Formula & Symmetry & System & Functional & Remark & Result \\
\hline
Hg2ZnSeTe2 & Imm2 & -3.6% uniaxial strain along [100] & PET-OMAD-S (machine-learned potential) & without LO-TO splitting & highest zone-center phonon 188 cm⁻¹ \\
Mo2CuB2 & Immm & - & MACE-MPA-0 (machine-learned potential) & - & volume 10.6 Å³ per atom \\
B2AsSb & R3m & - & DFT (LDA) & - & computed smallest direct gap 1.209 eV \\
Ag2CaPbCl6 & R3 & - & HSE06+BSE & - & binding energy of the lowest direct exciton 1.001 eV; refractive index at 589 nm with excitons 2.025 \\
NaYAs2O7 & C2 & - & DFT-PBEsol & without LO-TO splitting & highest zone-center phonon 884 cm⁻¹ \\
LiHfIrSn & F-43m & - & DFT-r2SCAN & without LO-TO splitting & highest zone-center phonon 381 cm⁻¹ \\
Zr2Pt & Immm & - & EAM (force field) & - & shear modulus (Hill average) 27.04 GPa; Young's modulus (Hill average) 75.70 GPa; highest zone-centre vibration of the computed cell 188.7 cm⁻¹; Poisson's ratio (Hill average) 0.400; longitudinal speed of sound in a polycrystal 4.031 km/s; transverse speed of sound in a polycrystal 1.647 km/s \\
Be4SeO7 & F-43m & lattice fixed to that of Be4TeO7 & B1WC & - & computed smallest direct gap 1.243 eV \\
K2AgNbO4 & I-4 & - & DFT (LDA) & doubtful: it includes the strain energy of another functional's geometry & formation energy -2.07 eV per atom \\
InAl3PSb3 & R3m & - & DFT (LDA) & - & volume 27.4 Å³ per atom \\
dicobalt silicide & P63/mmc & - & DFT-r2SCAN & without LO-TO splitting & highest zone-center phonon 432 cm⁻¹ \\
WAg2Ni & Pmmm & - & DFT-PBEsol & - & density of states within about 0.2 eV of the Fermi level 0.831 states/eV per atom; mean Fermi velocity 3.105 10⁵ m/s; Drude plasma energy (mean over directions) 4.689 eV; resistivity times mean free path, ρλ (mean over directions) 9.376 10⁻¹⁶ Ω m² \\
LaCuGa & Imm2 & - & DFT-PBEsol & - & formation energy -0.47 eV per atom \\
Rb2Ca2AsSb & P4mm & - & PBEsol+D3(BJ) & - & volume 34.6 Å³ per atom \\
YMgRh2Ge2 & P-3m1 & - & AM05 & - & density of states within about 0.2 eV of the Fermi level 0.433 states/eV per atom \\
TaMoAs2 & Imm2 & - & DFT-r2SCAN & - & volume 16.8 Å³ per atom \\